First-principles data

| formula | case | theory | remark | IR intensity per cell with the field normal to the surface [km/mol] |
|---|---|---|---|---|
| amorphous SiO2 with 4.1 OH per nm² | band of the bend of OH bonded to Si (the 2nd highest in wavenumber of 3 such; one mode per cell) at the reacting site after the step O-H* + O-MoOCl3* → (O)2MoOCl2* + HCl (earlier: MoOCl4 binds at O-H and loses Cl as HCl), 1.5 nm² cell | rev-vdW-DF2 | not checked against measurements; one small patch, and a learned potential made the glass; the product may have lower forms | 25 |